BaTa4C6 (space group P4/mmm) | r²SCAN | ΔEf: 0.44 eV per atom
lanthanum cobalt hydride (LaCoH6) (space group R-3m, #166) | r²SCAN | ΔEf: -0.47 eV per atom
V-Ag compound VAg8 (space group I4/mmm, #139) | GGA-PBEsol | ΔEf: 0.16 eV per atom
V-Cr-Rh compound VCrRh10 (space group Imm2, #44) | GGA-PBEsol | ΔEf: -0.16 eV per atom